Computed values

r²SCAN predicts that the Σ7 (111) twist grain boundary in fluorite CoSi2 has a shortest Co-Co distance of 2.76 Å, a shortest Co-Si distance of 2.19 Å and a shortest Si-Si distance of 2.25 Å.
rev-vdW-DF2 predicts that the dissociation of adsorbed CHCO into adsorbed CHC and O on Ru(10-15) (remark: not checked against measurements) has a reaction energy (each species adsorbed separately) of -1.26 eV.
DD-PBE0 on HSE06 geometries predicts that a substitutional cobalt impurity at the gallium site in monoclinic Ga2O3 (charge -1, spin 3/2, on the Ga site with 6 O at a mean 2.00 Å, about Cs symmetry, nucleus: Co with 6 O at 2.00 to 2.18 Å, part of the defect and with the most spin) (remark: transition-metal guests' couplings missed their lab check; the orbital term is left out, and may be large) has an isotropic ⁵⁹Co hyperfine coupling a of -172 MHz and an axial ⁵⁹Co hyperfine coupling b (A∥ = a + 2b) of -25.1 MHz.
RPBE//r2SCAN+rVV10 gives the reaction Mo(C6H6)2 → C12H11Mo* + H* (by C-H scission) on Co(0001) (clean surface) (surface cell area 0.84 nm²) (remark: r2SCAN+rVV10 missed its lab check on barriers; a higher saddle may lie on the way; a structure isn't fully relaxed; crowded by its periodic images) a transition-state energy (relative to the separated reactants) of 1.68 eV.
harmonic transition-state theory on r2SCAN+rVV10//rev-vdW-DF2 gives the surface step AlH2(N(CH3)2)* → AlH2* + N(CH3)2* on the Al/Sc-terminated Al3Sc(111) surface (remark: the same calculation in rev-vdW-DF2 missed its lab check on barriers) a log10 of the forward rate constant in s⁻¹ (200 °C) of 5.9, a log10 of the forward rate constant in s⁻¹ (300 °C) of 7.2, a log10 of the forward rate constant in s⁻¹ (400 °C) of 8.1, a log10 of the backward rate constant in s⁻¹ (300 °C, per site at unit coverages) of 8.8 and a log10 of the reaction probability per collision from the gas (300 °C) of 0.0.
PBE0-D3(BJ) predicts that the gas-phase reaction WCl5 → WCl4 + Cl (remark: spin-orbit coupling is treated only roughly) has a W-Cl distance to the leaving ligand in the reactant of 2.300 Å, a total Wiberg-Mayer bond order to the leaving ligand of 0.88, a relaxed force constant of the bond that breaks of 226 N/m, a Bader charge on the leaving ligand in the reactant of -0.50 e and an electronic dissociation energy to unrelaxed fragments of 332 kJ/mol.
r²SCAN gives an In atom (bonded to 6 O at 2.09 to 2.34 Å) in In-Ga-Zn oxide (amorphous, 4:1:1 metal atomic ratio) (defect-free, melt-quenched sample 3) (remark: such values missed their lab check, which had only other elements; a learned potential made the glass) a quadrupole coupling C_Q of ¹¹⁵In of -209 MHz and a field-gradient asymmetry η of 0.62.
RPBE predicts that Ta diffusion along the Σ9 (221)[1-10] symmetric tilt grain boundary in fcc Cu (remark: the same calculation in r2SCAN missed its lab check) has an energy of the substitutional Ta above the most stable state of Ta there of 0.00 eV, an energy of the pair of substitutional Ta and a vacancy on Cu sites above the most stable state of Ta there of 0.15 eV and an energy of the Ta interstitial or interstitialcy above the most stable state of Ta there of 0.73 eV.
r2SCAN ΔSCF on r2SCAN+rVV10 geometries gives a surface Al atom (bonded to 6 Ru and 3 Al, and to Cl of the adsorbate; level with the adsorbate-free surface's top heavy atom) beside reacted ClF3 (split into Cl (on Al and Ru), F (on Al and Ru) and 2 × F (on Al)) on clean RuAl(110) (coverage = 1.00/nm2) (remark: its lab check passed, but had no case like this; other products may be lower) a core-level Al 2p3/2 binding-energy shift (relative to the substrate's own line) of 0.66 eV, an initial-state part of the Al 2p3/2 shift (relative to the substrate's own line) of 0.78 eV and a final-state (screening) part of the Al 2p3/2 shift (relative to the substrate's own line) of -0.12 eV.
HSE06 on r2SCAN geometries predicts that a Ga atom (neighbours O at 1.82, 1.86, 1.89 and 1.89 Å; nearest metal Ga at 3.08 Å; 3.97 Å from the defect) at an O vacancy (charge +1; the missing O was bonded to 3 Ga and 1 Zn; nearest metals Ga at 1.6 Å, Ga at 1.9 Å, Zn at 2.6 Å, Ga at 2.8 Å and Ga at 3.6 Å) in gallium zinc oxide (amorphous, 5 Ga per 1 Zn) (remark: not checked against measurements; a learned potential made the glass; this method's Ga and In couplings were 30 to 70% too small in two measured radicals; the isotropic part lacks core polarization; this form is never the stable one in HSE06) has an isotropic ⁶⁹Ga hyperfine coupling of 67.2 MHz, a principal ⁶⁹Ga hyperfine value (smallest in size) of 63.9 MHz, a principal ⁶⁹Ga hyperfine value (middle in size) of 64.2 MHz and a principal ⁶⁹Ga hyperfine value (largest in size) of 73.5 MHz.
r2SCAN on r2SCAN+rVV10 geometries gives a surface Hf atom (bonded to 6 O, and to Cl of the adsorbate; 1.3 Å below the adsorbate-free surface's top heavy atom; one of 4 alike) beside reacted SiCl4 (split into Cl3Si (on Hf and O) and Cl (on Hf)) on bare, unpassivated (-111) surface of the monoclinic polymorph of HfO2 (coverage = 0.76/nm2) (remark: other products may be lower) a Bader charge of Hf (ground state) of 2.63 e, a Bader charge of Hf (with the core hole, counting its charge) of 2.74 e and a range of the initial-state Hf 4f7/2 shifts over the like atoms (highest less lowest) of 0.47 eV.
rev-vdW-DF2 predicts that an ordered monolayer of the carboxylic acid C12H24O3 (R-COOH → RCOO* + H*, R = 11-hydroxyundecyl, H* on a surface anion) on Al2O3(0001) (α phase, clean surface) (packing density 5.11 molecules/nm², 1 per supercell) (remark: this kind of calculation missed its lab check; such changes were mostly too negative) has a change in work function on coating (the step in the vacuum level, with no band bending) of -1.21 eV.
PBEsol on HSE06 geometries gives N on O's site next to Si on In's site in bixbyite In2O3 in Ia-3 (charge +1, spin 1/2, on the In site with 6 O at a mean 2.19 Å, about C1 symmetry, nucleus: O with 1 Si at 1.68 Å and 2 In at 2.44 to 2.45 Å, 2.86 Å from the atom with the most spin) (remark: this charge is never the stable one) an isotropic ¹⁷O hyperfine coupling a of -3.60 MHz, an axial ¹⁷O hyperfine coupling b (A∥ = a + 2b) of -5.55 MHz, a quadrupole coupling eQVzz/h of ¹⁷O of -4.19 MHz and a net spin on the atom (in its Voronoi cell) of 0.033 electrons.
r2SCAN ΔSCF on HSE06 geometries predicts that a Si atom (bonded to 2 O at 1.63 to 1.64 Å and 2 Si at 2.35 to 2.38 Å; 0.5 Å into the Si from the Si/SiO2 interface at the channel's upper face) in a stack of Al-doped HfO2/SiO2 on Si(001) (remark: atoms' shifts narrowly missed their lab check; one small model of the interface; the frozen core made Si's shifts 12% too large in test molecules) has a core-level Si 2p binding-energy shift (relative to the mean line inside the Si) of 1.71 eV.
r2SCAN+rVV10 with HSE06 band edges predicts that a chlorine interstitial defect in GeAsSe in Pnna, No. 52 (remark: a lower state may be missing) has a transition level above valence band (+1/-1) of 1.33 eV and a transition level below conduction band (+1/-1) of 0.94 eV.
rev-vdW-DF2 gives Ir(C2H5)Cl2* + H* -> IrCl2* + C2H6* on Ir (111) (remark: this method missed its lab check) an activation barrier from the separately adsorbed reactants of 0.69 eV.
ωB97M-V/SMD//B3LYP-D4 gives the aqueous-phase oxidation of GeH(GeH3)2-SiH3 (a cluster representing SiGe) at the Ge-Si bond by the HO2⁻ ion (explicit solvation by 3 extra waters, 1 molar etchant, oxidation in more than one elementary step) (remark: this method missed its lab check) a Gibbs energy of the reactant complex relative to the separated reactants (25 °C) of 15.6 kJ/mol, a Gibbs energy of the first transition state relative to the separated reactants (Si-O forms, 25 °C) of 31.3 kJ/mol, a Gibbs energy of the first intermediate relative to the separated reactants (with the bond whole, 25 °C) of 18.7 kJ/mol, a Gibbs energy of the second intermediate relative to the separated reactants (with the bond broken and nothing in its place, 25 °C) of 7.2 kJ/mol, a Gibbs energy of the third transition state relative to the separated reactants (Ge-O forms and O-O breaks, 25 °C) of 45.9 kJ/mol and a Gibbs energy of the product complex relative to the separated reactants (25 °C) of -412.1 kJ/mol.
GGA-PBEsol gives a pseudomorphic monolayer of Ir on Rh(111) (remark: the added element's arrangement is assumed) a d-band centre of top-layer Ir relative to the Fermi level of -2.26 eV.
r2SCAN+rVV10 predicts that a free-standing (100) film of 6 cation layers cut from polar orthorhombic (Pca21) ZrO2 (polar axis c, 1×2 cell, bare, doped with 1 La for Zr and 1 interstitial H per 51 Å² cell, dopants in the outermost cation layer) (remark: this method missed its lab check; the doped film is only metastable) has a segregation energy from the film's middle (negative if favorable) of -2.454 eV per La.
harmonic transition-state theory on RPBE//rev-vdW-DF2 gives the reaction Ti(N(CH3)2)2Cl2* → Ti(N(CH3)2)Cl2* + N(CH3)2* on Al-terminated Al3Ti(110) a log10 of the forward rate constant in s⁻¹ (200 °C) of 8.3, a log10 of the forward rate constant in s⁻¹ (300 °C) of 9.2, a log10 of the forward rate constant in s⁻¹ (400 °C) of 9.9, a log10 of the backward rate constant in s⁻¹ (300 °C, per site at unit coverages) of 3.5 and a log10 of the reaction probability per collision from the gas (300 °C) of -11.7.
ωB97M-V//ωB97X-D3(BJ) predicts that the gas-phase dissociation GaCl(NMe3)⁺ → GaCl + NMe3⁺ (remark: not checked against measurements) has a dissociation energy at 0 K of 0.57 eV.
ωB97M-V//ωB97X-D3(BJ) predicts that the gas-phase dissociation Bi(NMe2)3⁻ → Bi(NMe2)2 + NMe2⁻ (remark: not checked against measurements) has a dissociation energy at 0 K of 1.61 eV.
r2SCAN on HSE06 geometries gives a substitutional gallium impurity at the silicon site in α-quartz SiO2 in P3221, No. 154 (charge +1, spin 1, about C1 symmetry, nucleus: Ga with 4 O at 1.74 to 1.93 Å, part of the defect, 1.89 Å from the atom with the most spin) (remark: HSE06, which gave the structure, may spread the hole too far) a quadrupole coupling eQVzz/h of ⁶⁹Ga of -49.9 MHz and a net spin on the atom (in its Voronoi cell) of -0.015 electrons.
r²SCAN predicts that the bcc W(110) / 12.3 H atoms per nm² / bcc W(110) junction (listed from the bottom up, close-packed rows parallel) (remark: an idealized interface; a lower structure may exist) has a net Bader charge per area of the H of -5.3 e/nm².